DFT results

When SrCeAgSe2S (Cmcm) is calculated with r2SCAN+rVV10, the zz component of the Ag electric-field-gradient tensor in its principal axis system is 1.77 ×10²¹ V/m², the EFG asymmetry (Ag) is 0.52, the zz component of the Sr electric-field-gradient tensor in its principal axis system is -2.55 ×10²¹ V/m², the EFG asymmetry (Sr) is 0.35, the Sr quadrupolar coupling constant C$_Q$ (absolute value) is 18.8 MHz and the frequency of the uppermost Sr NQR line is 3.10 MHz.
When Cd$_4$OF$_6$ (No. 137) is calculated with r2SCAN meta-GGA, the electron density-of-states effective mass is 0.37 m_e, the electron effective density of states (Nc) at room temperature is 5.7e+18 cm⁻³, the CB1–CB2 separation is 3.20 eV, the effective mass (holes) is 6.4 m_e, the hole density-of-states effective mass is 14 m_e and the valence-band effective DOS at room temperature is 1.3e+21 cm⁻³.